DFT results

substitutional As on the Al site near the interface of Al2O3 on cation-terminated In0.5Ga0.5As(001), 1.5 Å into the amorphous Al2O3 from interface 1, the upper cation-terminated (001) face of In0.5Ga0.5As against Al2O3, at a site bonded to 4 O
functional: HISS
remark: one site in one model; shallow levels aren't counted
stable charge state across the In0.5Ga0.5As band gap: 0.00 e

As_Ga near the pseudomorphic In0.5Ga0.5As/InP(001) heterointerface, 2.3 Å into the In0.5Ga0.5As from interface 1, at a site bonded to 4 As
functional: DFT-r2SCAN
remark: one site in one model; shallow levels aren't counted
stable charge state across the In0.5Ga0.5As band gap: 1 e